Computed values

In5Sb4Bi (R3m) by PET-OMat-S+D3(BJ) (machine-learned potential) → atomic volume 35.8 A^3/atom
MoCrCaO₆ (P312) by LDA → density of states within about 0.2 eV of the Fermi energy 0.556 states/eV per atom, electron spin polarization in an energy window around EF 100 %, largest local magnetic moment (spin contribution) 1.736 Bohr magnetons
beta-tin Si (I41/amd) by GFN1-xTB (tight binding) → density of states within about 0.2 eV of the Fermi energy 0.535 states/eV per atom, ⟨vF⟩ 7.965 10⁵ m/s, E − E(diamond structure) 399.4 meV/atom
VLiF₄ (I4₁md) by GGA-PBEsol (remark: doubtful) → density of states within about 0.4 eV of the Fermi energy 0.508 states/eV per atom, electron spin polarization in an energy window around EF 100 %
Ba2BiTaO6 (Pmm2), +4.5% biaxial strain in the (100) plane, other dimensions held by vdW-DF2 → strain energy 32.15 meV/atom, average of the two in-plane principal stresses (tension taken as positive) 5.278 GPa
ZrSiC₂ (P3m1) by RPBE → calculated bandgap energy 0.48 eV
PbSnNa₂I₆ (P4/mmm), at 1.5 GPa by GW (G0W0 from PBE) → calculated direct band gap 0.645 eV
Mo₃Nb₃C₄ (P4mm), -1.6% biaxial strain in the (001) plane by r²SCAN → density of states within about 0.2 eV of the Fermi energy 0.497 states/eV per atom, strain energy 12.18 meV/atom, average of the two in-plane principal stresses (tension taken as positive) -9.912 GPa